First-principles data

r2SCAN+rVV10 gives HgTiO3 (R3c) a modulus of elasticity in shear of 69 GPa and a Young's modulus of 181 GPa. r2SCAN+rVV10 predicts that F$_{24}$K$_{8}$Mg$_{7}$Ru (Pm$\bar{3}$m, No. 221) has an average volume per atom of 12.6 Å^3/atom. HSE06 gives hcp xenon a theoretical E$_{g}$^dir of 7.38 eV. Experimentally, Xe (fcc, Fm-3m) has a band gap of 9.3 eV. the study of a defect in HSE06 (with r2SCAN's lattice and size correction) gives H at an interstitial site in kesterite-type Cu$_{2}$SiTe$_{4}$Zn a depth of the defect donor level from the conduction band edge (HSE06 hybrid functional) of 0.97 eV, a defect acceptor ionization energy E$_{A}$ − E$_{V}$ calculated with HSE06 of 0.45 eV, a deepest defect level from the nearest band edge (HSE06) of 0.45 eV and a formation energy of interstitial H⁺ at the valence band maximum (HSE06, relative to H$_{2}$ gas) of 1.49 eV. r2SCANh gives Ga$_{4}$La$_{2}$O$_{9}$ (Pbam, No. 55) a net magnetization of 0.00 μ_B/atom. DD-r2SCANH with spin-orbit coupling gives AsGe$_{2}$MgP$_{3}$Zn (P1, No. 1) a minimum direct energy gap less the fundamental gap with the dielectric-dependent hybrid DD-r²SCANH of 0.19 eV. DD-r2SCANH with spin-orbit coupling predicts that CuTe$_{2}$Y (P$\bar{3}$m1, No. 164) has a minimum direct energy gap less the fundamental gap with the dielectric-dependent hybrid DD-r²SCANH of 0.34 eV. r2SCAN+rVV10 gives Sm3Sc(HO2)(SeO4)4(OH)3·4H2O (P1) a self-trapped hole (STH) level above E$_{v}$ of 3.10 eV and a hole self-trapping energy of 1.62 eV. r²SCAN predicts that B$_{2}$O$_{2}$S (P6$_{3}$/mcm, No. 193) has an average volume per atom of 16.2 Å^3/atom. r2SCAN+U predicts that CsCu3Co4Ge2O12 (Amm2) has a formation energy per atom of -1.40 eV per atom. DD-r2SCANH with spin-orbit coupling gives Cd$_{3}$Te$_{4}$Zn (I$\bar{4}$2m, No. 121) a minimum direct energy gap less the fundamental gap with the dielectric-dependent hybrid DD-r²SCANH of 0.00 eV. r2SCAN+U+rVV10 gives As$_{4}$MnNi$_{4}$O$_{26}$Re$_{2}$Te (P3, No. 143) (remark: the magnetic order is undecided) an energy of the lowest non-ferromagnetic order relative to the ferromagnetic state of -5 meV per magnetic atom. r²SCAN gives Co$_{5}$Ga (001) (C2/m, No. 12) a surface formation energy of 2.17 J/m2. r²SCAN predicts that Cd$_{2}$O$_{3}$Zn (132) (Imm2, No. 44) has a surface formation energy of 0.95 J/m2. r2SCAN+rVV10 gives Bi$_{8}$Rh$_{5}$ (C2/m, No. 12) a bulk modulus B$_{0}$ of 84 GPa. r2SCAN+rVV10 gives CaPb2ZnTe2O12 (P-3) a modulus of elasticity in shear of 50 GPa and a Young's modulus of 130 GPa.